Simulation summary

According to DFT (r2SCAN), the Σ73 (11 -3 4)[11-2] symmetric tilt grain boundary in bcc W (remark: not checked against measurements) has a work of separation of 5.28 J m⁻².
According to optB88-vdW//r2SCAN+rVV10, the reaction MoF6 → MoF5* + F* at a full inhibitor layer of 3-hexyne (bound by hexyne → C6H9* + ½ H2; 2.8 per nm²), less one molecule per cell, on TiN (100), bare (surface cell area 1.78 nm²) (remark: not checked against measurements; its electronic state is in doubt) has an adsorbed-product state energy with respect to the isolated reactants of -5.86 eV.